A surface Ta atom (bonded to 10 Ta, and to O of the adsorbate; 0.1 Å above the adsorbate-free surface's top heavy atom; one of 3 alike) beside adsorbed atomic O on bare Ta(110) (coverage 0.81 per nm²) was studied in r²SCAN+rVV10, where its smallest bonded Ta–Ta distance equals 2.81 Å, its longest Ta–Ta bond length equals 3.33 Å and its Ta(surface)-O(adsorbate) bond distance equals 2.03 Å.